Simulation summary

Formula; System; Theory; Remark; Result
Ti at the Σ13 (510)[001] symmetric tilt grain boundary in fcc Cu; 1 solute atom per 0.98 nm²; r2SCAN; not checked against measurements; ΔE_seg,FS from substitutional bulk Cu, solute in as-cleaved position, negative if bound 0.18 eV
4H-carborundum; Cd-for-Si substitution, lattice site of multiplicity 2 and Wyckoff letter b, bonded to 4 C, bond lengths averaging 1.89 Å; r2SCAN with HSE06 band edges; -; "zero-phonon line energy E_ZPL for capture of a hole by the defect with charge -2 1.63 eV; Franck–Condon relaxation energy on hole trapping by the -2 charge state 0.24 eV; mean phonon energy Eph for capture of a hole by the -2 charge state 80 meV; S (Huang–Rhys, lower bound) for h⁺ capture at q = -2 3.0; classical hole capture barrier from the configuration coordinate diagram (initial charge -2) 1.98 eV; emission FWHM at room temperature for hole capture in charge state -2 0.34 eV"